SrFe2Ga5 in Immm was studied in DFT (PBEsol), where its V/N equals 17.2 A^3/atom. Within rev-vdW-DF2, ordered In0.25Al0.75P0.75Sb0.25 in Pmm2 (+1% uniaxial strain along [001]) is found to have a V/N of 24.3 A^3/atom.